{"formula": "Heusler AlNi2Ti", "xc": "DFT-PBE", "mean atomic volume [Å^3/atom]": 12.8}
{"formula": "monoclinic AsB2N", "sg": "#12", "xc": "GFN1-xTB (tight binding)", "mean atomic volume [Å^3/atom]": 10.2}